DFT results

r²SCAN gives bismuth substituting for titanium (site 1 of 2) in La2 O9 Si1 Ti2 (C2/m) (substituted fraction x = 1/4) (remark: doubtful) a total spin magnetic moment of the cell of 0.500 Bohr magnetons and a maximum local spin moment of 0.097 Bohr magnetons. r²SCAN gives arsenic substituting for oxygen in geikielite (magnesium titanium trioxide) (R-3) (substituted fraction x = 1/24) a total spin magnetic moment of the cell of 1 Bohr magnetons and a maximum local spin moment of 0.398 Bohr magnetons. PBEsol predicts that chromium substituting for manganese in Fe1 Mn2 V3 (P4/mmm) (substituted fraction x = 1/8) (remark: doubtful) has a total spin magnetic moment of the cell of 0.983 Bohr magnetons. r²SCAN gives molybdenum substituting for gallium in gallium monophosphide (substituted fraction x = 1/16) a total spin magnetic moment of the cell of 1 Bohr magnetons and a maximum local spin moment of 0.653 Bohr magnetons. PBEsol gives a neutral titanium-on-zirconium antisite in Cr1 N4 Ti2 Zr1 (P4/mmm) (32-site supercell) (remark: doubtful) a total spin magnetic moment of the cell of 9.411 Bohr magnetons. r²SCAN predicts that a neutral F interstitial in MnO2 (Fd-3m) (24-atom cell) (remark: not the ground state) has a total spin magnetic moment of the cell of 25 Bohr magnetons and a maximum local spin moment of 2.729 Bohr magnetons. r2SCAN+rVV10 gives Sb substituting for Ge (site 1 of 2) in BeCdGe2As4 (I-4) (1 in 10) (remark: doubtful: the moment doesn't fit the electron count, so bands are partly filled on this k-mesh) a total spin magnetic moment of the cell of 0.666 Bohr magnetons and a maximum local spin moment of 0.056 Bohr magnetons. r²SCAN predicts that Pt substituting for Cu in 2H-CuAlO2 (P63/mmc) (1 in 8) has a total spin magnetic moment of the cell of 0.945 Bohr magnetons and a maximum local spin moment of 0.210 Bohr magnetons. r²SCAN gives carbon substituting for nitrogen in N12 P6 Se1 Zn4 (I-43m) (substituted fraction x = 1/24) a total spin magnetic moment of the cell of 1 Bohr magnetons and a maximum local spin moment of 0.442 Bohr magnetons. Hartree-Fock gives a neutral F vacancy (5-fold site) in Cs2MoF5 (P4/mmm) (32-atom cell) a total spin magnetic moment of the cell of 1 Bohr magnetons and a maximum local spin moment of 3.216 Bohr magnetons. r²SCAN predicts that zinc substituting for nickel (site 2 of 2) in α-nickel(II) molybdate (substituted fraction x = 1/4) has a total spin magnetic moment of the cell of 5.998 Bohr magnetons and a maximum local spin moment of 1.653 Bohr magnetons. PBEsol gives Mn substituting for Ag (next to 7 Ag and 3 Te) in RbAg3Te2 (P-1) (1 in 18) (remark: doubtful: the moment doesn't fit the electron count, so bands are partly filled on this k-mesh) a total spin magnetic moment of the cell of 4.25 Bohr magnetons and a maximum local spin moment of 3.815 Bohr magnetons.